Simulation summary

| Formula | Space group | Case | Theory | Remark | Result |
|---|---|---|---|---|---|
| Rb₂PdAsP | #11 | (001) biaxial strain, ε = -1.2% | r2SCAN meta-GGA | without LO-TO splitting | highest-frequency Γ mode without LO–TO splitting 406 cm⁻¹ |
| Y₂Ga₂Se | #166 | - | PET-OMat-S (machine-learned potential) | - | E_form -1.16 eV atom⁻¹ |
| MnAl2S2Se2 | P1 | - | DD-RSH-CAM | - | magnetic moment 0.71 μB per atom |
| Ti₂Nb₂Ru | #166 | - | r2SCAN meta-GGA | doubtful: the cell and its end members may not have kept one structure | mixing enthalpy with respect to R3̄m Ti₄Ru and R3̄m Nb₄Ru 57.02 meV atom⁻¹ |
| TaWSe₃Te | #156 | (0001) biaxial strain, ε = +1.5% | rSCAN | - | average DOS within approximately ±0.2 eV of the Fermi level 0.468 states/eV per atom |
| Ca₄N₂HI | #166 | - | HLE16 | - | average electronic part of the relative permittivity 4.674; polarization-averaged long-wavelength refractive index 2.162; linear birefringence (e-ray index minus o-ray index) -0.105 |
| ordered Hf₁.₅Zr₀.₅CN | #187 | - | r2SCAN meta-GGA | - | unit cell dimension a 3.203 Å; lattice parameter c 10.98 Å; mass density 11.55 g/cm^3; average nearest-neighbor distance 2.276 Å |
| MnCrAlB₂ | #12 | - | DFT-LDA | doubtful: it includes the strain energy of another functional's geometry | E_form -0.52 eV atom⁻¹ |
| HfMoGe | #62 | +4.5% (100) biaxial strain, out-of-plane dimension fixed | DFT (PBEsol) | - | average DOS within approximately ±0.4 eV of the Fermi level 0.529 states/eV per atom; elastic strain energy 81.78 meV atom⁻¹; direction-averaged in-plane stress σip (positive for tension) 15.60 GPa |
| Cu3AgIn | Cm | at 20 GPa | r2SCAN meta-GGA | without LO-TO splitting | highest-frequency Γ mode without LO–TO splitting 253 cm⁻¹ |
| rhombohedral BiAlO₃ | #161 | - | r2SCAN meta-GGA | doubtful: two programs disagree under PBEsol | phonon thermal conductivity along the c-axis at 300 K 5.170 W m⁻¹ K⁻¹ |
| ScZrTi2P2 | I4mm | - | r2SCAN meta-GGA | - | E_form -1.27 eV atom⁻¹ |